DFT results

* FeCuSb, (11-20)-cut slab, around 8 Å in thickness: hybrid DFT (HSE06) electronic DOS in a window of about ±0.2 eV centered on the Fermi energy 0.319 states/eV per atom, spin polarization near the Fermi level 5.63 %, highest spin moment of any atom 3.248 μ_B
* Sn<sub>3</sub>Pt<sub>2</sub>Sc<sub>3</sub> (P-62m, no. 189): HISS electronic DOS in a window of about ±0.2 eV centered on the Fermi energy 0.332 states/eV per atom
* Nb5Mn (P4/mmm), (110) surface, 9.0 Å film: HISS electronic DOS in a window of about ±0.2 eV centered on the Fermi energy 0.795 states/eV per atom
* AgPd<sub>3</sub>Hf<sub>2</sub> (P4mm, no. 99): DFT (PBEsol) electronic DOS in a window of about ±0.2 eV centered on the Fermi energy 0.373 states/eV per atom, Hill-averaged shear modulus G<sub>H</sub> 65.96 GPa, E<sub>Hill</sub> 175.1 GPa, elastic modulus C<sub>11</sub> 218.0 GPa, elastic modulus C<sub>12</sub> 159.4 GPa, elastic modulus C<sub>13</sub> 121.6 GPa